Compound	Symmetry	Case	Theory	Remark	Result
Ge(111), with one H on each top Ge atom	-	etch step (*Ge)GeHF2 + HF(g) + H2O(g) → *GeH + GeHF3(g) + H2O(g) (HF breaking the last Ge-Ge back bond, with H2O as the proton's relay), 1.25 nm² cell	HSE06-D3(BJ)//r2SCAN+rVV10 with a ωB97M-V cluster correction	not checked against measurements	pre-reaction coadsorption energy of the two molecules (negative values indicate binding) -0.86 eV; ΔE (separated reactants → separated products) 0.10 eV; reaction energy before product desorption (relative to isolated reactants) -0.31 eV; combined desorption energy of the two volatile products 0.42 eV
β-Ga2O3	C2/m	Zr–O complex (Zr_Ga–O_i), charge 0, spin 1/2, on the Ga site with 6 O at a mean 2.00 Å, about C1 symmetry, nucleus: O with 3 Ga at 1.84 to 1.94 Å, 2.19 Å from the atom with the most spin	HSE06	this charge is never the stable one	isotropic hyperfine interaction with the oxygen-17 nucleus -45.5 MHz; uniaxial hyperfine constant b of the oxygen-17 nucleus (A∥ = a + 2b) -22.7 MHz; ¹⁷O nuclear quadrupole coupling e²Qq/h 4.62 MHz; η 0.41; N↑ − N↓ in the atom's Voronoi cell 0.125 electrons; s-projected spin magnetization within the atom's PAW sphere 0.006 electrons